Simulation summary

the reaction CH3OH* → CH3* + OH* on Ru(0001) precovered with 1.3 PhEt per nm², 1.59 nm² cell, PhEt: ethylbenzene by r²SCAN+rVV10//rev-vdW-DF2 (remark: the same calculation in rev-vdW-DF2 missed its lab check on clean surfaces' barriers; only an estimate, as no saddle converged; the clean surface's cell may differ in width) -> change in transition-state energy from the clean surface, with both energies relative to the gas -0.61 eV
reaction Mo((CH3)3CN)2(N(CH3)2)2* → Mo((CH3)3CN)2(CH3NCH2)(N(CH3)2)* + H* on Mo(110) precovered with 5.7 CH3 per nm², 1.75 nm² cell by r²SCAN+rVV10//rev-vdW-DF2 (remark: the same calculation in rev-vdW-DF2 missed its lab check on clean surfaces' barriers; getting through the layer probably has a higher barrier; it binds differently on the clean surface) -> change in transition-state energy from the clean surface, with both energies relative to the gas 4.45 eV
reaction Ir(C2H4)2(acac)* → Ir(C2H4)(acac)* + C2H4* on Ir(211) precovered with 2.2 Si per nm², 1.82 nm² cell, acac: acetylacetonate by RPBE//rev-vdW-DF2 (remark: only an estimate, as no saddle converged; the clean surface's value is doubtful; it binds differently on the clean surface) -> change in transition-state energy from the clean surface, with both energies relative to the gas 0.31 eV
conversion of surface-bound HCOOH to surface-bound CHOH and one O adatom on Rh(111) with acac preadsorbed at an areal density of 1.9 nm⁻², 1.57 nm² cell, acac: acetylacetonate by rev-vdW-DF2 (remark: this method missed its lab check on clean surfaces' barriers; the barrier may be too high, as the path starts above the reactants' lowest state; the clean surface's value is doubtful; the clean surface's cell may differ in width) -> change in transition-state energy from the clean surface, with both energies relative to the gas 0.02 eV